First-principles data

When MgCu6Zn (space group P4/mmm, #123) (+1.6% biaxial strain in the (110) plane, other dimensions held) is calculated with PBEsol+D3(BJ), the density of states within about 0.2 eV of the Fermi energy is 0.297 states/eV per atom.
We ran RPBE on Pd2Ge (space group P6_3/mmc, #194) and found that its density of states within about 0.2 eV of the Fermi energy is 0.555 states/eV per atom.
When ZrTaGe2 (space group R-3m, #166) is calculated with vdW-DF-cx, the density of states within about 0.2 eV of the Fermi energy is 0.553 states/eV per atom and the mean Fermi velocity ⟨vF⟩ is 4.417 10⁵ m/s.
We ran DFT (PBEsol) on Ba2MnFeO6 (space group P4/mmm, #123) and found that its density of states within about 0.2 eV of the Fermi energy is 0.333 states/eV per atom, its spin polarization near the Fermi level is 59.64 % and its largest single-site spin moment (m_max) is 2.807 Bohr magnetons.
When CrZn2Te3 (space group Imm2) is calculated with WC, the density of states within about 0.2 eV of the Fermi energy is 0.419 states/eV per atom, the spin polarization near the Fermi level is 100 % and the largest single-site spin moment (m_max) is 3.386 Bohr magnetons.
We ran rev-vdW-DF2 on CuGe2TiO5 (space group P3m1, #156) (on the lattice of CuGe2SnO5) and found that its density of states within about 0.2 eV of the Fermi energy is 0.397 states/eV per atom.
When Cr2Fe2C (space group P4/mmm, #123) (+2% uniaxial strain along [001], other dimensions held) is calculated with DFT-LDA (remark: doubtful: the average over energy may be far from the value at the Fermi level itself, and can even change the other way), the density of states within about 0.2 eV of the Fermi energy is 0.908 states/eV per atom.
We ran TPSS on CuInO2 (space group P4mm, #99) (at 12 GPa) and found that its density of states within about 0.2 eV of the Fermi energy is 0.262 states/eV per atom and its mean Fermi velocity ⟨vF⟩ is 6.194 10⁵ m/s.
When CuGaSSe (space group P3m1, #156) (+1.5% uniaxial strain along [0001]) is calculated with PBE+D3(BJ), the density of states within about 0.2 eV of the Fermi energy is 0.238 states/eV per atom and the mean Fermi velocity ⟨vF⟩ is 2.310 10⁵ m/s.
We ran DFT-LDA on PtNi3Al4 (space group R3, #146) (remark: doubtful) and found that its density of states within about 0.2 eV of the Fermi energy is 0.249 states/eV per atom.
When LiHg3 (space group P6_3/mmc, #194) is calculated with r2SCAN meta-GGA, the density of states within about 0.2 eV of the Fermi energy is 0.298 states/eV per atom.
When a two-dimensional crystal of TiCl2 is calculated with r2SCAN meta-GGA, the density of states within about 0.2 eV of the Fermi energy is 0.739 states/eV per atom and the average in-plane Young's modulus of the sheet is 45.12 N/m.
When Mg2HgZnO4 (space group P4/mmm) is calculated with DFT (PBEsol), the density of states within about 0.2 eV of the Fermi energy is 0.100 states/eV per atom.
We ran DFT (PBE) on NiAs-type PtSn (space group P63/mmc) and found that its density of states within about 0.2 eV of the Fermi energy is 0.396 states/eV per atom and its mean Fermi velocity ⟨vF⟩ is 9.187 10⁵ m/s.
We ran r2SCAN meta-GGA on Sn2Zn2Se3Te (space group P4/mmm, #123) and found that its density of states within about 0.2 eV of the Fermi energy is 0.209 states/eV per atom.
We ran r2SCAN+rVV10 on SbTaS4 (space group Cm, #8) (at 4.5 GPa) and found that its density of states within about 0.2 eV of the Fermi energy is 0.222 states/eV per atom.
We ran LDA (VWN) on LiMg (space group P4/mmm, #123) and found that its density of states within about 0.2 eV of the Fermi energy is 0.416 states/eV per atom.
When Ti5C2N3 (space group I4/mmm, #139) (-1.5% uniaxial strain along [001]) is calculated with DFT (PBE), the density of states within about 0.2 eV of the Fermi energy is 0.350 states/eV per atom, the E_strained − E_unstrained is 3.802 meV/atom and the uniaxial stress σ (positive in tension) is -8.280 GPa.
When BN (space group P-6m2, #187) is calculated with AM05, the density of states within about 0.2 eV of the Fermi energy is 0.210 states/eV per atom, the mean Fermi velocity ⟨vF⟩ is 8.840 10⁵ m/s and the energy difference ΔE with respect to the wurtzite phase is 2450 meV/atom.
When LuTiSO6 (space group P312, #149) is calculated with revPBE, the density of states within about 0.2 eV of the Fermi energy is 0.487 states/eV per atom.
When NbSSe (space group P-6m2) is calculated with PBE+D3(BJ), the density of states within about 0.2 eV of the Fermi energy is 0.898 states/eV per atom.
When HfCo2 (space group Fd-3m, #227) is calculated with DFT (PBEsol), the density of states within about 0.2 eV of the Fermi energy is 1.342 states/eV per atom, the spin polarization near the Fermi level is -7.00 % and the largest single-site spin moment (m_max) is 0.366 Bohr magnetons.
We ran rev-vdW-DF2 on WN (space group P-6m2) (on the lattice of TaN) and found that its density of states within about 0.2 eV of the Fermi energy is 0.542 states/eV per atom and its mean Fermi velocity ⟨vF⟩ is 6.648 10⁵ m/s.
When HfRuN2 (space group P-6m2, #187) is calculated with DFT (PBE), the density of states within about 0.2 eV of the Fermi energy is 0.710 states/eV per atom.
We ran DFT (PBE) on TiTaSiGe (space group Pmmm, #47) (-2% biaxial strain in the (010) plane) and found that its density of states within about 0.2 eV of the Fermi energy is 0.452 states/eV per atom, its E_strained − E_unstrained is 16.22 meV/atom and its average in-plane stress (tensile positive) is -8.447 GPa.
We ran DFT (PBEsol) on ZrTa (space group R-3m) and found that its density of states within about 0.2 eV of the Fermi energy is 1.388 states/eV per atom and its mean Fermi velocity ⟨vF⟩ is 5.056 10⁵ m/s.
We ran r2SCAN meta-GGA on CaNiGeH (space group P4/nmm, #129) (-0.5% biaxial strain in the (100) plane) and found that its density of states within about 0.2 eV of the Fermi energy is 0.336 states/eV per atom.
We ran DFT (PBEsol) on LiNiSn2 (space group P-3m1, #164) and found that its density of states within about 0.2 eV of the Fermi energy is 0.458 states/eV per atom and its mean Fermi velocity ⟨vF⟩ is 7.071 10⁵ m/s.
We ran DFT (PBE) on omega-Mo and found that its density of states within about 0.2 eV of the Fermi energy is 1.280 states/eV per atom and its mean Fermi velocity ⟨vF⟩ is 4.287 10⁵ m/s.
When Ti (space group Fm-3m, #225) is calculated with DFT-LDA, the density of states within about 0.2 eV of the Fermi energy is 1.764 states/eV per atom and the mean Fermi velocity ⟨vF⟩ is 3.390 10⁵ m/s.
When CoNiAl (space group Cm, #8) (+2% biaxial strain in the (001) plane, other dimensions held) is calculated with DFT (PBE), the density of states within about 0.2 eV of the Fermi energy is 0.925 states/eV per atom, the spin polarization near the Fermi level is -40.51 %, the largest single-site spin moment (m_max) is 0.777 Bohr magnetons, the E_strained − E_unstrained is 9.963 meV/atom and the average in-plane stress (tensile positive) is 6.808 GPa.
We ran DFT-LDA on Ti3W3Ir2 (space group Pmm2) (+2.4% biaxial strain in the (001) plane) and found that its density of states within about 0.2 eV of the Fermi energy is 0.671 states/eV per atom.